DFT results

According to r2SCAN, Cu5AlGe (space group P4/mmm) has an ε1 at 633 nm of -12 and an imaginary relative permittivity (2nk) at 633 nm of 7.1.

According to r2SCAN, Mg₄InGa (space group C2/m, no. 12) has an ε1 at 633 nm of -36 and an imaginary relative permittivity (2nk) at 633 nm of 31.

At the r2SCAN level, Cu₅Au (space group Cmmm, no. 65) shows an ε1 at 633 nm of -10 and an imaginary relative permittivity (2nk) at 633 nm of 9.1.

According to r2SCAN, BiRe₂O₆ (space group C2/c, no. 15) has an ε1 at 633 nm of 1.2 and an imaginary relative permittivity (2nk) at 633 nm of 5.4.

At the r2SCAN level, YbMgGe (space group Pnma) shows an ε1 at 633 nm of 16 and an imaginary relative permittivity (2nk) at 633 nm of 22.

According to r2SCAN+rVV10, La₄GaSeS₂ (space group P2/m, no. 10) has an ε1 at 633 nm of -1.6 and an imaginary relative permittivity (2nk) at 633 nm of 6.3.

At the r2SCAN+rVV10 level, BaInGeF (space group P4/nmm, no. 129) shows an ε1 at 633 nm of 28 and an imaginary relative permittivity (2nk) at 633 nm of 9.7.

At the r2SCAN level, Sr₂Cu₄AgSb₃ (space group P4̄m2, no. 115) shows an ε1 at 633 nm of 5.1 and an imaginary relative permittivity (2nk) at 633 nm of 16.

According to r2SCAN, Sr₂Au₄ZnGe₃ (space group P4̄m2, no. 115) has an ε1 at 633 nm of 1.2 and an imaginary relative permittivity (2nk) at 633 nm of 17.

According to r2SCAN+rVV10, Y₈SbTe₄Se₃ (space group R3̄m, no. 166) has an ε1 at 633 nm of -1.6 and an imaginary relative permittivity (2nk) at 633 nm of 6.0.

At the r2SCAN level, Zr6Ni16Al7 (space group Fm-3m) shows an ε1 at 633 nm of -5.5 and an imaginary relative permittivity (2nk) at 633 nm of 25.

According to r2SCAN, GaSnS₂ (space group I4/mcm, no. 140) has an ε1 at 633 nm of 3.8 and an imaginary relative permittivity (2nk) at 633 nm of 1.9.

At the r2SCAN level, BaYMg₄ (space group F4̄3m, no. 216) shows an ε1 at 633 nm of -4.7 and an imaginary relative permittivity (2nk) at 633 nm of 7.3.

At the r2SCAN level, Au4BiSb (space group Amm2) shows an ε1 at 633 nm of -10 and an imaginary relative permittivity (2nk) at 633 nm of 24.

According to r2SCAN, Sc₃Ag₂Zn₃ (space group P6̄2m, no. 189) has an ε1 at 633 nm of -8.4 and an imaginary relative permittivity (2nk) at 633 nm of 17.

According to r2SCAN, Hf₄AuC₂Sb (space group P6̄m2, no. 187) has an ε1 at 633 nm of -5.2 and an imaginary relative permittivity (2nk) at 633 nm of 17.